Computed values

Substitutional Pb on the Al site (next to 6 Al, 2 Pt and 6 Rh) in Al6PtRh5 (space group No. 12) (site fraction 1/18) was studied in DFT-LDA (remark: doubtful: it includes the strain energy of another functional's geometry), where its substitution energy equals 3.53 eV.
In substituting for Ga (11-fold site) in YZnGa5 (space group P4/mmm) (1 in 20) was studied in hybrid DFT (HSE06), where its substitution energy equals 0.18 eV.
Within PET-OMat-S (machine-learned potential), substitutional Ga on the Al site in Al2LaBaGe2 (space group No. 164) (site fraction 1/8) is found to have a substitution energy of -0.19 eV.
Substitutional Ge on the Si site (site 4 of 4) in PtSi4P4 (space group No. 1) (site fraction 1/16) was studied in DFT (r2SCAN), where its substitution energy equals 0.39 eV.
Within SevenNet-0 (machine-learned potential), Zn substituting for Al (site 1 of 2) in In2GaAl3Sb6 (space group Pmm2) (1 in 6) is found to have a substitution energy of 0.06 eV.
Within vdW-DF-cx, As substituting for Bi in tetradymite-type Bi2Te2Se (space group R-3m) (1 in 14) (remark: doubtful: it includes the strain energy of another functional's geometry) is found to have a substitution energy of 0.74 eV.
Within DFT (r2SCAN), substitutional C on the N site in Rh2LaSrN2 (space group No. 115) (site fraction 1/8) (remark: doubtful) is found to have a substitution energy of 1.28 eV.
Mg substituting for Ge in Hf2Ge (space group I4/mcm) (1 in 8) was studied in DFT (r2SCAN), where its substitution energy equals 3.18 eV.
Within DFT (PBEsol), substitutional As on the O site (2-fold site) in Cr5Ba5O14 (space group No. 164) (site fraction 1/14) (remark: not the ground state) is found to have a substitution energy of 4.51 eV.
Within SevenNet-0 (machine-learned potential), substitutional Bi on the Nb site in NbHf3N4 (space group No. 166) (site fraction 1/4) is found to have a substitution energy of 5.18 eV.
Within DFT (PBEsol), substitutional Se on the Te site in Na2SiTeO6 (space group No. 146) (site fraction 1/4) (remark: doubtful: two programs disagree under PBEsol) is found to have a substitution energy of 1.77 eV.
Substitutional Bi on the Sb site in Pd2LaBaSb2 (space group No. 164) (site fraction 1/8) was studied in PET-OMat-S (machine-learned potential), where its substitution energy equals 0.63 eV.
Within AM05, substitutional Al on the Ga site (site 2 of 5) in Ga7CuBa2 (space group No. 35) (site fraction 1/21) (remark: doubtful: it includes the strain energy of another functional's geometry) is found to have a substitution energy of 0.39 eV.
Within SevenNet-0 (machine-learned potential), substitutional Bi on the Se site in AlCuSeTe (space group No. 24) (site fraction 1/8) is found to have a substitution energy of 1.98 eV.
Within r2SCAN+rVV10, substitutional C on the N site (site 2 of 2) in CdSiN2 (space group No. 33) (site fraction 1/16) is found to have a substitution energy of 3.57 eV.
Within hybrid DFT (HSE06), Au substituting for Mg (8-fold site) in Mg5Zn3 (space group P63/mcm) (1 in 20) (remark: doubtful: it includes the strain energy of another functional's geometry) is found to have a substitution energy of -0.98 eV.
Within DFT (PBEsol), Hg substituting for In (site 3 of 3) in In6AlPSb6 (space group P1) (1 in 12) is found to have a substitution energy of 0.66 eV.
Within DFT (r2SCAN), Br substituting for N (site 1 of 2) in Ta2N (space group P-31m) (1 in 9) is found to have a substitution energy of 9.26 eV.
Substitutional Re on the Pd site in PdTe2 (space group No. 164) (site fraction 1/9) was studied in TM (remark: doubtful: it includes the strain energy of another functional's geometry), where its substitution energy equals 1.93 eV.
Substitutional In on the Te site (next to 3 As) in Ge2As2Te5 (space group No. 164) (site fraction 1/20) was studied in SCAN+rVV10, where its substitution energy equals 0.09 eV.
Within DFT (r2SCAN), substitutional Se on the S site (next to 4 Cd) in ZnCd4S4Te (space group No. 119) (site fraction 1/12) is found to have a substitution energy of 0.13 eV.
Substitutional W on the Hf site in Ga5RuHf (space group No. 123) (site fraction 1/4) was studied in PET-MAD-S 1.6 (machine-learned potential), where its substitution energy equals 2.79 eV.
Substitutional Cd on the Mg site (13-fold site) in Pt3Hf2Mg2 (space group No. 160) (site fraction 1/8) was studied in r2SCAN+SOC (remark: doubtful: it includes the strain energy of another functional's geometry), where its substitution energy equals 0.81 eV.
Within DFT (PBEsol), substitutional Hg on the Pd site in PdTi3 (space group No. 223) (site fraction 1/8) is found to have a substitution energy of 0.65 eV.